BaMn2TiSi2O10 (P21/m) by r2SCAN+U shifted to the HSE06 gap -> calculated onset above band gap 0.34 eV, onset of direct absorption at 10 per μm 2.40 eV, direct absorption at 589 nm 2.7 per μm, efficiency of an ideal solar cell 0.5 μm thick by direct absorption 17.9 %
Ba6As2PCl3 (C2/m) by r2SCAN+rVV10 shifted to the HSE06 gap -> calculated onset above band gap 0.05 eV, onset of direct absorption at 10 per μm 2.46 eV, direct absorption at 589 nm 7.7 per μm, efficiency of an ideal solar cell 0.5 μm thick by direct absorption 26.5 %
PbCePa2O8 (I-4m2) by r2SCAN shifted to the HSE06 gap -> calculated onset above band gap 0.25 eV, onset of direct absorption at 10 per μm 3.29 eV, direct absorption at 589 nm 5.2 per μm, efficiency of an ideal solar cell 0.5 μm thick by direct absorption 25.2 %
BaSrMgBi2 (Cmc21) by r2SCAN shifted to the HSE06 gap + spin-orbit coupling -> calculated onset above band gap 0.22 eV, onset of direct absorption at 10 per μm 1.59 eV, direct absorption at 589 nm 29 per μm, efficiency of an ideal solar cell 0.5 μm thick by direct absorption 7.4 %